DFT results

bare Cu(100), ordered monolayer of the carboxylic acid C19H38O2 (R-COOH → RCOO* + ½ H2, R = octadecyl), 5.26 molecules per nm², 2 per cell | BEEF-vdW on rev-vdW-DF2 geometries (remark: not checked against measurements) | average reaction energy per adsorbate (uncoated surface and gas as reference, negative = favourable): -1.66 eV | work function of the surface without the monolayer: 4.74 eV